{"compound": "CH3 adsorbed on the Cu (111) facet", "method": "detailed balance with unit sticking on rev-vdW-DF2", "remark": "this method missed its lab check on binding energies", "log10(k_d/s⁻¹) for desorption at 200 °C": -0.2, "log10(k_d/s⁻¹) for desorption at 300 °C": 2.6, "log10(k_d/s⁻¹) for desorption at 400 °C": 4.5}
{"compound": "SiCl2I2 on Co/Si-terminated CoSi(100)", "method": "detailed balance with unit sticking on optB88-vdW//rev-vdW-DF2", "remark": "the same calculation in rev-vdW-DF2 missed its lab check on binding energies; an adsorbed state has a lower form, perhaps behind a barrier", "log10(k_d/s⁻¹) for desorption at 200 °C": 2.2, "log10(k_d/s⁻¹) for desorption at 300 °C": 4.8, "log10(k_d/s⁻¹) for desorption at 400 °C": 6.5}
{"compound": "CH3CH(CH3)OH on N/Ti-terminated TiN(100)", "method": "detailed balance with unit sticking on optB88-vdW//rev-vdW-DF2", "remark": "the same calculation in rev-vdW-DF2 missed its lab check on binding energies", "log10(k_d/s⁻¹) for desorption at 200 °C": 7.7, "log10(k_d/s⁻¹) for desorption at 300 °C": 9.2, "log10(k_d/s⁻¹) for desorption at 400 °C": 10.2}
{"compound": "IrF5 adsorbed on the Ir (111) facet", "method": "detailed balance with unit sticking on RPBE//rev-vdW-DF2", "remark": "the same calculation in rev-vdW-DF2 missed its lab check on binding energies", "log10(k_d/s⁻¹) for desorption at 200 °C": -3.7, "log10(k_d/s⁻¹) for desorption at 300 °C": 0.1, "log10(k_d/s⁻¹) for desorption at 400 °C": 2.8}
{"compound": "Al(CH3CH(CH2)CH3)Cl2 adsorbed on Al/Co-terminated CoAl(110)", "method": "detailed balance with unit sticking on optB88-vdW//rev-vdW-DF2", "remark": "the same calculation in rev-vdW-DF2 missed its lab check on binding energies; some starts fell apart, so it may be short-lived", "log10(k_d/s⁻¹) for desorption at 200 °C": -3.7, "log10(k_d/s⁻¹) for desorption at 300 °C": 0.0, "log10(k_d/s⁻¹) for desorption at 400 °C": 2.6}
{"compound": "CH3 adsorbed on Si-terminated C49-TiSi2(021) (axes a < c < b)", "method": "detailed balance with unit sticking on optB88-vdW//rev-vdW-DF2", "remark": "the same calculation in rev-vdW-DF2 missed its lab check on binding energies", "log10(k_d/s⁻¹) for desorption at 200 °C": -10.3, "log10(k_d/s⁻¹) for desorption at 300 °C": -5.7, "log10(k_d/s⁻¹) for desorption at 400 °C": -2.4}
{"compound": "Al(CH3)F2 on Al-terminated Al3Ta(110)", "method": "detailed balance with unit sticking on r²SCAN+rVV10//rev-vdW-DF2", "remark": "the same calculation in rev-vdW-DF2 missed its lab check on binding energies", "log10(k_d/s⁻¹) for desorption at 200 °C": -7.3, "log10(k_d/s⁻¹) for desorption at 300 °C": -3.1, "log10(k_d/s⁻¹) for desorption at 400 °C": -0.1}
{"compound": "HN(CH3)2 adsorbed on Ni(111)", "method": "detailed balance with unit sticking on r²SCAN+rVV10//rev-vdW-DF2", "remark": "the same calculation in rev-vdW-DF2 missed its lab check on binding energies", "log10(k_d/s⁻¹) for desorption at 200 °C": 3.9, "log10(k_d/s⁻¹) for desorption at 300 °C": 6.1, "log10(k_d/s⁻¹) for desorption at 400 °C": 7.6}